Computed values

hexagonal V₄N₅ (P6₃/mmc, no. 194), (101̄1) surface plane | PBEsol | electron work function 4.92 eV
tetragonal KTiAs (P4/nmm, no. 129), (001) surface plane | r2SCAN | electron work function 2.37 eV
trigonal Sc₂Ru₃In (P3̄m1, no. 164), (022̄1) surface plane | r2SCAN | electron work function 3.52 eV
SnSb2 (P-3m1), (01-11) surface | r²SCAN+rVV10 | electron work function 4.26 eV
Sc3Al8Ge (Pmmm), (112) surface | r2SCAN | electron work function 4.11 eV
ZnGaAl2 (P4/mmm), (111) surface | r²SCAN+rVV10 | electron work function 4.09 eV
tetragonal CaLaPt (P4/mmm, no. 123), (110) surface plane | r2SCAN | electron work function 2.90 eV
Nb3Cu (P4/nmm), (110) surface | r2SCAN | electron work function 4.53 eV
tetragonal MnAg₃ (I4/mmm, no. 139), (116) surface plane | r2SCAN | electron work function 4.24 eV
orthorhombic TaPdPt₂ (Pmmn, no. 59), (102) surface plane | r2SCAN | electron work function 5.05 eV
orthorhombic YB₂C₃ (Cmmm, no. 65), (021) surface plane | r2SCAN | electron work function 3.77 eV
D8₈ Mn₅Si₃, (101̄2) surface plane | r2SCAN | electron work function 4.38 eV
hexagonal Zr₅CoSb₃ (P6₃/mcm, no. 193), (101̄0) surface plane, no spin | PBEsol | electron work function 4.20 eV
A15 Mo₃Ge, (310) surface plane | PBEsol | electron work function 4.42 eV
LaOs3IrSb12 (R-3), (13-41) surface | r2SCAN | electron work function 4.47 eV
tetragonal ordered IrGa₀.₇₅Al₀.₂₅ (P4/mmm, no. 123), (104) surface plane | r2SCAN | electron work function 5.07 eV